DFT results

Task: estimate the r2SCAN result for an O vacancy with added 2 H near the interface of orthorhombic Hf0.5Zr0.5O2(100) on amorphous SiO2 (0.3 Å into the orthorhombic Hf0.5Zr0.5O2 from interface 1) (remark: one site in one model; the same calculation in HSE06 missed its lab check).
Answer: trap level Et(+2/0) referenced to EV of orthorhombic Hf0.5Zr0.5O2 3.01 eV and trap level Et(0/-2) referenced to EV of orthorhombic Hf0.5Zr0.5O2 4.16 eV